First-principles data

r2SCAN, for the best-conducting or the mean polarisation gives Ti3N2 (Pnma, No. 62) (remark: above a zero of ε1 at 1.07 eV that is too damped to count) an energy of the lowest plasmon for the best-conducting or the mean polarisation of 14.42 eV.
vdW-DF-cx gives Mo2Os2N (R-3m, No. 166) a magnetic moment of 0.0 μB/atom.
isotropic Eliashberg theory in r2SCAN gives V4CAs3 (P63/mmc, No. 194) (spin-orbit: if heavy) a superconducting temperature by isotropic Eliashberg theory in r2SCAN, with any correction for spin-orbit coupling of 0.0 K.
Boltzmann equation in r2SCAN gives LiLuFeH6 (F-43m, No. 216) (temperature: 300) a mean lattice thermal conductivity in r2SCAN at 300 K of 6.15 W/(m K), a lattice thermal conductivity in its worst direction at 300 K by the Boltzmann equation in r2SCAN of 6.15 W/(m K), a ratio of the best direction's lattice thermal conductivity to the worst's at 300 K by the Boltzmann equation in r2SCAN of 1.00, a mean width of the phonons, as a share of their frequency, in r2SCAN at 300 K of 3.3 % and a share of the lattice thermal conductivity that is tunnelling between modes at 300 K by the Boltzmann equation in r2SCAN of 3.00 %.
PBEsol predicts that LiZrSe2 (I41/amd, No. 141) has a formation energy of -1.3 eV/atom.
r2SCAN+rVV10 gives Hg2ZnIn6P5S4 (I-4m2, No. 119) a calculated band gap of 0.0 eV.
PBE0 gives NaAlSi6O(CN2)4N6 (P21, No. 4) a lowest optical vibration at Γ of 27 cm⁻¹ and a highest vibration at Γ, with the longitudinal shift of 2414 cm⁻¹.
r2SCAN predicts that the (010) Mg2InSbSe2 surface (Imm2, No. 44) has a surface energy of 0.4 J/m2.
TASK gives GaGeAs2 (P-3m1, No. 164) a calculated excess of the least direct gap over the band gap in TASK of 0.03 eV.
r2SCAN predicts that Sc2O2Te (P-3m1, No. 164) has a magnetic moment of 0.0 μB/atom.
r2SCAN gives CaO2 (C2/c, No. 15) a calculated band gap of 3.6 eV.
r2SCAN gives Ti6Al2O (P-3m1) a volume of 15 Å³/atom.
r2SCAN+D4 gives CuTe (P4/nmm) a density of 6.97 g/cm³ and a states at Fermi level of 0.51 per eV per atom. Measurements on CuTe (orthorhombic, Pmmn) find a density of 7.09 g/cm³ (298 K).
r2SCAN+D4, with independent particles gives Zr4N3Cl2 (P-3m1, No. 164) a film's extinction coefficient k at 193 nm of 1.03 and a film's refractive index n at 193 nm of 2.23.
r2SCAN gives CsCdBr2Cl (P4/mmm, No. 123) a formation energy of -1.6 eV/atom.
DD-RSH-CAM with spin-orbit coupling predicts that NH4In4IBr4 (Cm) has a calculated excess of the least direct gap over the band gap by DD-RSH-CAM of 0.07 eV.
r2SCAN gives the (0001) K3Ba2P surface (R-3m, No. 166) a surface energy of 0.1 J/m2.
r2SCAN predicts that Gd3O3N (I4132, No. 214) has a largest atomic moment of 6.84 μB, a magnetisation of 0.00 T and a lead of parallel spins over the best other order of -5 meV per magnetic atom.
r2SCAN predicts that the (31-1) Y4ZrRu2N surface (C2/c, No. 15) has a surface energy of 1.4 J/m2.
r2SCAN gives Zr6ON2 (Pnnm, No. 58) a formation energy of -1.5 eV/atom.
r2SCAN+rVV10 gives Ba7Sn4Sb3O21 (R-3m, No. 166) a formation energy of -2.4 eV/atom.
r2SCAN gives the (101) surface of Ta2Mo2C3 (C2/m) a work function of 3.9 eV.
r2SCAN gives CuHgZnInTe4 (I-4, No. 82) a volume of 31 Å³/atom.
r2SCAN gives La2AuGe3 (P-6m2) a bulk modulus of 79 GPa.
r2SCAN gives the (010) BaLa2Th(BO3)4 surface (P-1, No. 2) a surface energy of 0.8 J/m2.
r2SCAN gives Li3Mn4As4 (P-42m) a density of 4.21 g/cm³, an energy above competing phases of 61 meV/atom, a cohesive energy of 3.25 eV/atom and a states at Fermi level of 0.40 per eV per atom.
the bands' velocities (r2SCAN, with PBEsol's spin-orbit correction) predicts that Sc2SbTe (Pmma, No. 51) (spin-orbit: if heavy) has a plasma energy in r2SCAN, with any correction for spin-orbit coupling of 3.10 eV.
r2SCAN gives 3R-LaCuO2 (temperature: 300) a lattice thermal conductivity in its best direction at 300 K by the Boltzmann equation in r2SCAN of 20.30 W/(m K), a mean lattice thermal conductivity with one isotope of each element at 300 K by the Boltzmann equation in r2SCAN of 15.16 W/(m K), a share of the heat-carrying phonons' scattering that is by four-phonon collisions at 300 K by the Boltzmann equation in r2SCAN of 17.7 %, a free path beyond which half of the heat is carried at 300 K by the Boltzmann equation in r2SCAN of 180.0 nm, a lattice thermal conductivity along a at 300 K by the Boltzmann equation in r2SCAN of 12.51 W/(m K) and a lattice thermal conductivity along b at 300 K by the Boltzmann equation in r2SCAN of 12.51 W/(m K).
Boltzmann equation in r2SCAN+rVV10 gives CaNd2Te4 (I-42d, No. 122) a share of the lattice thermal conductivity that is tunnelling between modes at 300 K by the Boltzmann equation in r2SCAN of 22.70 %, a ratio of the best direction's lattice thermal conductivity to the worst's at 300 K by the Boltzmann equation in r2SCAN of 1.01, a lattice thermal conductivity in its worst direction at 300 K by the Boltzmann equation in r2SCAN of 0.82 W/(m K), a mean width of the phonons, as a share of their frequency, in r2SCAN with dispersion forces at 300 K of 2.8 % and a mean lattice thermal conductivity at 300 K by the Boltzmann equation in r2SCAN of 0.82 W/(m K).
r2SCAN predicts that the (001) CaFe2O4-type CaGa2O4 surface has a surface energy of 1.3 J/m2.
r2SCAN predicts that BeGaBO4 (R-3, No. 148) has a formation energy of -2.5 eV/atom.
DD-r2SCANH with spin-orbit coupling predicts that InGa2P3 (Imm2) has a calculated band gap of 2.2 eV.